According to rev-vdW-DF2, solid Ga2(C4H10N2O2)(Me)4 (C4H10N2O2 has SMILES CN([O-])CCN(C)[O-]) (molecular crystal, space group Pbcn, 4 formula units per primitive cell) has an average length of the Ga–O bonds of 1.930 Å, an average length of the Ga–C bonds of 1.976 Å, an average length of the Ga–N bonds of 2.088 Å, a smallest intermolecular H–H separation of 2.18 Å, a min. intermol. C-H dist. of 2.78 Å and a min. intermol. O-H dist. of 2.62 Å.
At the rev-vdW-DF2 level, solid Ga(C9H11F6N2O)(Me)2 (C9H11F6N2O has SMILES CN(C)CCN=C(C=C([O-])C(F)(F)F)C(F)(F)F) (molecular crystal, space group P21/c, 4 formula units per primitive cell, hypothetical packing copied from the In analogue, an ordered model of a disordered crystal) shows an average length of the Ga–O bonds of 2.195 Å, an average length of the Ga–N bonds of 2.205 Å, an average length of the Ga–C bonds of 1.979 Å, a min. intermol. F-H dist. of 2.31 Å, a min. intermol. F-C dist. of 2.99 Å and a min. intermol. O-H dist. of 2.54 Å.
At the rev-vdW-DF2 level, solid Ga2(C12H18N2O2)(Me)4 (C12H18N2O2 has SMILES CC([O-])=CC(C)=NCCN=C(C)C=C(C)[O-]) (molecular crystal, space group P-1, 1 formula unit per primitive cell, hypothetical packing copied from the Al analogue) shows an average length of the Ga–O bonds of 1.950 Å, an average length of the Ga–N bonds of 2.005 Å, an average length of the Ga–C bonds of 1.978 Å, a min. intermol. C-H dist. of 2.69 Å, a min. intermol. O-H dist. of 2.47 Å and a smallest intermolecular H–H separation of 2.29 Å.
According to rev-vdW-DF2, solid Ga(C4H10NO)(Me)2 (C4H10NO has SMILES CNCCC[O-]) (molecular crystal, space group P21, 2 formula units per primitive cell) has an average length of the Ga–O bonds of 1.906 Å, an average length of the Ga–C bonds of 1.984 Å, an average length of the Ga–N bonds of 2.072 Å, a min. intermol. O-H dist. of 1.74 Å, a min. intermol. C-H dist. of 2.59 Å and a min. intermol. O-N dist. of 2.80 Å.
At the rev-vdW-DF2 level, solid Ga2(OSiMe3)2H4 (molecular crystal, space group C2/c, 2 formula units per primitive cell, hypothetical packing copied from the Al analogue) shows an average length of the Ga–O bonds of 1.970 Å, a min. intermol. Si-H dist. of 3.17 Å, a smallest intermolecular H–H separation of 2.21 Å, a min. intermol. C-H dist. of 2.92 Å and a smallest intermolecular Ga–Ga separation of 3.47 Å.